Computed values

[DFT (r2SCAN)] Hf3Mn4Ge4 (Immm): nearest-neighbour Mn–Ge distance = 2.43 Å, nearest-neighbour Hf–Ge distance = 2.84 Å